DFT results

formula	symmetry	case	theory	d$_{min}$(O-Ta) [Å]	O–vacancy distance (vacancy on the nearest ideal C site) [Å]
ditantalum carbide	P-3m1, no. 164	oxygen hopping between interstitial positions, at the highest saddle for diffusion in three dimensions, O next to 6 Ta, host C displaced off the lattice sites	r²SCAN	2.22	0.03